Ga₃Rh₅O₁₂ in R3, rhombohedral; r²SCAN; G 98 GPa; Young's modulus (Y) 258 GPa
LiSc₄B₄O₂N in P3̄m1, trigonal; GGA-PBEsol; G 121 GPa; Young's modulus (Y) 291 GPa
BiInN₂ in Pnma, orthorhombic; r2SCAN+rVV10; G 45 GPa; Young's modulus (Y) 109 GPa
Ba₂SrC₆F₅ in P6₃/mmc, hexagonal; r²SCAN; G 49 GPa; Young's modulus (Y) 128 GPa
Sc₂BS in R3̄m, rhombohedral; r²SCAN; G 60 GPa; Young's modulus (Y) 153 GPa
Ba3BiN4 in Immm; r²SCAN; G 13 GPa; Young's modulus (Y) 34 GPa
Be₄GeSiSe₄ in R3m, rhombohedral; r²SCAN; G 55 GPa; Young's modulus (Y) 134 GPa
Er₂HfSeS₄ in Pnma, orthorhombic; r²SCAN; G 51 GPa; Young's modulus (Y) 129 GPa
CuTcO₄ in Cmcm, orthorhombic; r2SCAN+U; G 18 GPa; Young's modulus (Y) 47 GPa
Ba3P in C2/m; DFT-LDA; G 5 GPa; Young's modulus (Y) 14 GPa
CaCeP₂ in I4₁/amd, tetragonal; r²SCAN; G 41 GPa; Young's modulus (Y) 103 GPa
CaLaY2 in R-3m; r²SCAN; G 16 GPa; Young's modulus (Y) 40 GPa
Hf₂Zr₂C₃Cl₂ in P3̄m1, trigonal; r2SCAN+D4; G 43 GPa; Young's modulus (Y) 107 GPa
K₂RuSnH₆ in Fm3̄m, cubic; r²SCAN; G 36 GPa; Young's modulus (Y) 87 GPa
SrVF₅ in P2₁/c, monoclinic; r2SCAN+U; G 31 GPa; Young's modulus (Y) 79 GPa
RbY₂BiAl₂Ti₂O₁₂ in Cm, monoclinic; r²SCAN; G 94 GPa; Young's modulus (Y) 234 GPa